Simulation summary

When Bi substituting for Se (next to 6 Pb) in Pb4SnS3Se2 (Cm) (1 in 6) is calculated with r2SCAN, the ΔE<sub>sub</sub> is 2.5 eV.
We ran HSE06 on AgIn<sub>5</sub>(010) (Cmmm, No. 65) (film 19.6 angstroms in thickness) (remark: doubtful: it includes the strain energy of another functional's geometry) and found that its specific surface energy is 0.3 J/m².
We ran PET-MAD-S 1.6 (machine-learned potential) on Hf<sub>2</sub>Rh<sub>2</sub>In (P4/mbm, No. 127) and found that its polycrystalline shear modulus in the Voigt-Reuss-Hill approximation is 56.08 GPa, its aggregate Young's modulus Y (VRH) is 150.2 GPa, its single-crystal elastic constant C11 is 214.9 GPa, its single-crystal elastic constant C12 is 133.0 GPa, its single-crystal elastic constant C13 is 117.6 GPa and its single-crystal elastic constant C33 is 235.7 GPa.
We ran r2SCAN on Ba<sub>2</sub>Bi (I4/mmm, No. 139) and found that its lattice parameter along the a axis is 5.322 Å and its lattice parameter c is 19.27 Å.
When BaCu2Al (P63/mmc) is calculated with r2SCAN+SOC, the ΔE<sub>f</sub> is -0.2 eV/atom.
When Na substituting for Sr in SrHg3 (P63/mmc) (1 in 6) is calculated with r2SCAN+rVV10, the DOS within ~0.4 eV of E<sub>F</sub> is 0.475 states/eV per atom.
We ran PBEsol on a neutral Ru-on-La antisite defect (Ru<sub>La</sub>) (17-fold site) in La<sub>3</sub>Ru<sub>2</sub>Zn<sub>9</sub> (C2/m, No. 12) (vs. pure elements, 28 atoms/cell) and found that its E<sub>f</sub> is 3.0 eV.
We ran HSE06 on a Te dopant on an As site (Te<sub>As</sub>) (site 1 of 3) in In<sub>2</sub>Ga<sub>4</sub>As<sub>5</sub>Sb (C2, No. 5) (1-in-10 replacement) and found that its calculated largest gap near E<sub>F</sub> is 0.552 eV and its calculated HOMO-LUMO gap is 0.000 eV.
When a neutral Ti vacancy defect (Vac<sub>Ti</sub>) (site 2 of 5) in Ti<sub>12</sub>ZnGa<sub>3</sub> (P4/mmm, No. 123) (vs. pure elements, 32 atoms/cell) is calculated with SOGGA (remark: doubtful: it includes the strain energy of another functional's geometry), the E<sub>f</sub> is 2.1 eV.
When the (10-10) surface of Sc2PdGa3 (P63/mmc) (4.6 Å film) is calculated with HSE06, the DOS within ~0.2 eV of E<sub>F</sub> is 0.633 states/eV per atom.
When a neutral Ti vacancy in Ti2Co (I4/mcm) (24-atom cell) is calculated with PBEsol, the DOS within ~0.4 eV of E<sub>F</sub> is 1.320 states/eV per atom.
We ran PBEsol on CuHfNS (R-3m, No. 166) and found that its single-crystal elastic constant C13 is 100.1 GPa, its single-crystal elastic constant C33 is 235.8 GPa, its single-crystal elastic constant C44 is 72.02 GPa, its Poisson's ratio (Voigt–Reuss–Hill average) is 0.327, its aggregate compressional wave velocity V<sub>P</sub> is 5.231 km/s and its aggregate shear-wave velocity V<sub>S</sub> is 2.650 km/s.
We ran r2SCAN+rVV10 on a Li dopant on a Mg site (Li<sub>Mg</sub>) (site 5 of 5) in Mg<sub>15</sub>Co (P-6m2, No. 187) (1-in-45 replacement) (remark: doubtful: it includes the strain energy of another functional's geometry) and found that its ΔE<sub>sub</sub> is -0.5 eV.
We ran PBEsol on Sn substituting for Ga in Y2Zn4GaAl3 (P-4m2) (1 in 4) and found that its DOS within ~0.4 eV of E<sub>F</sub> is 0.231 states/eV per atom.
When a F dopant on an O site (F<sub>O</sub>) (next to 2 Ni and 1 Te) in NiTeO<sub>4</sub> (P2<sub>1</sub>/c, No. 14) (1-in-24 replacement) is calculated with r2SCAN, the lattice parameter along the a axis is 5.557 Å, the unit cell dimension b is 4.674 Å, the lattice parameter c is 5.595 Å, the average nearest-neighbor distance at the 3-coordinate dopant site is 2.103 Å and the lattice volume change on a per-atom basis is 1.490 %.
When thortveitite-type manganese(II) pyroarsenate(110) (film 10.4 angstroms in thickness) is calculated with HSE06 (remark: not the ground state), the CBM depth below vacuum is 3.7 eV.
We ran HISS on Cu<sub>10</sub>Hg<sub>4</sub>AlGa (Cmmm, No. 65) (remark: doubtful: the cell and its end members may not have kept one structure) and found that its energy of mixing ΔE<sub>mix</sub> (reference states: Cu<sub>5</sub>Hg<sub>2</sub>Al and Cu<sub>5</sub>Hg<sub>2</sub>Ga, both in space group I4/mmm) is 0.370 meV per atom.
When ZrPd<sub>2</sub>Sb(10-10) (P6<sub>3</sub>/mmc, No. 194) (film 3.8 angstroms in thickness) is calculated with PBEsol, the specific surface energy is 1.8 J/m².
When an As dopant on a S site (As<sub>S</sub>) (next to 3 Re) in TaRe<sub>3</sub>S<sub>4</sub>Te<sub>4</sub> (R3m, No. 160) (1-in-16 replacement) is calculated with HSE06, the DOS within ~0.4 eV of E<sub>F</sub> is 0.282 states/eV per atom.
When TiRhSi(100) (Pnma, No. 62) (film 12.4 angstroms in thickness) is calculated with r2SCAN, the specific surface energy is 2.5 J/m².
We ran rVV10 on an ultrathin sheet of MgMoF<sub>6</sub> (C2/m, No. 12) (number of layers: 1) and found that its net magnetic moment μ is 0.2 μ_B/atom.
When Zr<sub>2</sub>NbAg (P4/mmm, No. 123) is calculated with HSE06, the calculated band gap is 0.0 eV.
When Sc substituting for Ta (14-fold site) in Ta5Al3 (Fmmm) (1 in 20) is calculated with HSE03, the DOS within ~0.4 eV of E<sub>F</sub> is 0.417 states/eV per atom.
We ran PET-OMAD-S (machine-learned potential) on Sc<sub>6</sub>Zn<sub>5</sub>Si(010) (Cmmm, No. 65) (film 21.0 angstroms in thickness) and found that its specific surface energy is 1.4 J/m².
When V<sub>3</sub>FeN (Cmcm, No. 63) is calculated with PBEsol+DMFT, the largest long-lived d-shell local moment in the paramagnetic state is 0.311 μ_B, the instantaneous d-shell moment (maximum over sites) is 1.828 μ_B and the ratio of the quasiparticle effective mass to the band mass is 1.364.
We ran r2SCAN on the neutral Cs self-interstitial (Cs<sub>i</sub>) in Cs<sub>3</sub>CdCl<sub>5</sub> (I4/mcm, No. 140) (vs. pure elements, 36 atoms/cell) and found that its E<sub>f</sub> is 0.4 eV.
When HfPd<sub>2</sub>Si<sub>2</sub> (I4/mmm, No. 139) is calculated with HSE06, the calculated band gap is 0.0 eV.
We ran CAM-B3LYP on a neutral Hg-on-Zn antisite defect (Hg<sub>Zn</sub>) (site 1 of 3) in CdHg<sub>3</sub>Zn<sub>3</sub>Te<sub>7</sub> (R3m, No. 160) (42 atoms per supercell) and found that its calculated largest gap near E<sub>F</sub> is 2.931 eV and its calculated HOMO-LUMO gap is 2.931 eV.
When AcOH(110) (F-43m, No. 216) (film 10.3 angstroms in thickness) is calculated with PBEsol, the CBM depth below vacuum is 0.9 eV.
We ran optPBE-vdW on a neutral C vacancy defect (Vac<sub>C</sub>) (site 1 of 4) in Zr<sub>3</sub>Ta<sub>5</sub>C<sub>8</sub> (C2/m, No. 12) (48 atoms per supercell) and found that its DOS within ~0.4 eV of E<sub>F</sub> is 0.266 states/eV per atom.
When an Y dopant on a Sc site (Y<sub>Sc</sub>) in ScBr<sub>2</sub>I (C2/m, No. 12) (1-in-8 replacement) is calculated with vdW-DF-C09 (remark: doubtful: it includes the strain energy of another functional's geometry), the ΔE<sub>sub</sub> is -0.5 eV.
We ran HSE06 on neutral F in an interstitial position (F<sub>i</sub>) in Sc<sub>5</sub>In<sub>3</sub>N<sub>8</sub> (Cmmm, No. 65) (32 atoms per supercell) and found that its calculated largest gap near E<sub>F</sub> is 2.255 eV and its calculated HOMO-LUMO gap is 0.000 eV.